Computed values

gaseous MoCl4(NCMe), name: (acetonitrile)tetrachloromolybdenum by binary-encounter-Bethe (BEB) theory on G0W0 levels//ωB97X-D3(BJ) (remark: not checked against measurements) => total electron impact ionisation cross-section at 70 eV 26.1 Å², total electron impact ionisation cross-section at 100 eV 25.1 Å², total electron impact ionisation cross-section at 200 eV 19.5 Å², total electron impact ionisation cross-section at 500 eV 11.3 Å², total electron impact ionisation cross-section at 1000 eV 6.80 Å²
gaseous SiH2(OSiH3), name: dihydrido(siloxo)silicon by binary-encounter-Bethe (BEB) theory on G0W0 levels//ωB97X-D3(BJ) (remark: not checked against measurements) => total electron impact ionisation cross-section at 70 eV 9.83 Å², total electron impact ionisation cross-section at 100 eV 9.37 Å², total electron impact ionisation cross-section at 200 eV 7.21 Å², total electron impact ionisation cross-section at 500 eV 4.13 Å², total electron impact ionisation cross-section at 1000 eV 2.48 Å²
gaseous PbI4, name: lead tetraiodide by binary-encounter-Bethe (BEB) theory on G0W0 levels//ωB97X-D3(BJ) (remark: not checked against measurements; too low, as an outer core shell is left out) => total electron impact ionisation cross-section at 70 eV 25.4 Å², total electron impact ionisation cross-section at 100 eV 22.9 Å², total electron impact ionisation cross-section at 200 eV 16.3 Å², total electron impact ionisation cross-section at 500 eV 8.81 Å², total electron impact ionisation cross-section at 1000 eV 5.16 Å²
gaseous SiHF, name: fluorosilylene by binary-encounter-Bethe (BEB) theory on G0W0 levels//ωB97X-D3(BJ) (remark: not checked against measurements) => total electron impact ionisation cross-section at 70 eV 4.79 Å², total electron impact ionisation cross-section at 100 eV 4.67 Å², total electron impact ionisation cross-section at 200 eV 3.77 Å², total electron impact ionisation cross-section at 500 eV 2.26 Å², total electron impact ionisation cross-section at 1000 eV 1.38 Å²
gaseous AsMe2(OtBu), name: (tert-butoxy)dimethylarsine by binary-encounter-Bethe (BEB) theory on Hartree-Fock orbitals with an ωB97M-V threshold (remark: not checked against measurements) => total electron impact ionisation cross-section at 70 eV 21.4 Å², total electron impact ionisation cross-section at 100 eV 20.8 Å², total electron impact ionisation cross-section at 200 eV 16.5 Å², total electron impact ionisation cross-section at 500 eV 9.66 Å², total electron impact ionisation cross-section at 1000 eV 5.85 Å²
gaseous LaCp2(SH), name: bis(cyclopentadienyl)(sulfanyl)lanthanum by binary-encounter-Bethe (BEB) theory on G0W0 levels//ωB97X-D3(BJ) (remark: not checked against measurements) => total electron impact ionisation cross-section at 70 eV 34.7 Å², total electron impact ionisation cross-section at 100 eV 33.1 Å², total electron impact ionisation cross-section at 200 eV 25.5 Å², total electron impact ionisation cross-section at 500 eV 14.7 Å², total electron impact ionisation cross-section at 1000 eV 8.81 Å²
gaseous Y(OMe)3, name: trimethoxoyttrium by binary-encounter-Bethe (BEB) theory on G0W0 levels//ωB97X-D3(BJ) (remark: not checked against measurements) => total electron impact ionisation cross-section at 70 eV 19.9 Å², total electron impact ionisation cross-section at 100 eV 19.7 Å², total electron impact ionisation cross-section at 200 eV 16.0 Å², total electron impact ionisation cross-section at 500 eV 9.60 Å², total electron impact ionisation cross-section at 1000 eV 5.86 Å²
gaseous Zr(vinyl)(NMe2)3, name: tris(dimethylamido)(vinyl)zirconium by binary-encounter-Bethe (BEB) theory on G0W0 levels//ωB97X-D3(BJ) (remark: not checked against measurements) => total electron impact ionisation cross-section at 70 eV 37.5 Å², total electron impact ionisation cross-section at 100 eV 36.3 Å², total electron impact ionisation cross-section at 200 eV 28.5 Å², total electron impact ionisation cross-section at 500 eV 16.6 Å², total electron impact ionisation cross-section at 1000 eV 10.0 Å²